Rh3In [I4/mmm]
functional: r2SCAN
energy of formation: -0.2 eV/atom

Pt3Se4 [R-3m], N_i (q = 0) defect, 28-atom host supercell, Se-rich regime
functional: r2SCAN+rVV10
defect formation energy: 3.3 eV

LaY2In6 [P6/mmm], (10-10) facet, 22.1 Å thick film
functional: MS-PBEl
remark: doubtful: it includes the strain energy of another functional's geometry
surface energy: 0.7 J/m2

La3AgSnS7 [P63], I_S defect (site 3 of 3), substituted fraction x = 1/28
functional: r2SCAN
remark: doubtful
net spin moment of the cell: 1 μB

MgZrZn2 [P4/mmm], (110) facet, 10.9 Å thick film
functional: r2SCAN
surface energy: 1.3 J/m2

Pt3Ag2 [P1], V_Ag (q = 0) defect (site 2 of 4), simulation box of 30 atoms
functional: HSE06
density of states within about 0.4 eV of the Fermi level: 0.596 states/eV per atom

Cd5S4Se [I-4]
functional: revM11
computed band gap: 6.4 eV

2H-niobium disulphide, Ni_Nb defect, substituted fraction x = 1/8
functional: r2SCAN+D3(BJ)
remark: doubtful: the cells may differ in a second way, such as a distortion that only some of them made, so their differences needn't come from the stated change
density of states within about 0.4 eV of the Fermi level: 0.510 states/eV per atom

PtAl4Si [P4/mmm], V_Pt (q = 0) defect, simulation box of 24 atoms
functional: LDA
density of states within about 0.4 eV of the Fermi level: 0.361 states/eV per atom

K3NO3 [I4cm], S substituting for O (6-fold site), 1 in 12
functional: CAM-B3LYP
computed gap between filled and empty levels: 4.832 eV

MnAu2Ag [I-4m2], (100) facet, 4.0 Å thick film
functional: TASK
work function: 4.1 eV

LaCo2 [P6/mmm]
functional: HISS
remark: doubtful: the cells may be in different spin or electronic states, so their differences needn't come from the stated change
density of states within about 0.2 eV of the Fermi level: 0.430 states/eV per atom
spin polarisation near the Fermi level: -17.20 %
largest spin moment on one atom: 1.873 μB